Calculated properties

Formula; Space group; Theory; Calculated energy band gap [eV]
monoclinic Ag₄CdSi₂S₇; Cc, no. 9; r2SCAN; 1.71
triclinic MnAu₃(BrO₃)₆; P1̄, no. 2; HSE06; 1.43
orthorhombic Mg₂GaPN₄; Pmn2₁, no. 31; HSE06; 4.05
orthorhombic Cd₄OS₃; Pmn2₁, no. 31; r2SCAN; 1.13
Mg26ZnSe27; Fm-3m; B3LYP; 2.84
tetragonal Na₂HgSiTe₄; I4̄2m, no. 121; G0W0 with spin-orbit coupling; 1.11
monoclinic Cu₂In₂Te₃S; C2, no. 5; r²SCAN+rVV10; 0.43
cubic YGa₁₂Al₃P₁₆; I4̄3m, no. 217; r²SCANh; 2.34
orthorhombic NH₄SnI₃; Pnma, no. 62; HSE06; 2.57
monoclinic SrCa₃Ti₄O₁₂; Pm, no. 6; HSE06; 3.86
monoclinic YSbSe₃; P2₁/m, no. 11; an optimally tuned hybrid with spin-orbit coupling; 1.54
tetragonal CaPdF₄; I4/mcm, no. 140; r2SCAN; 1.47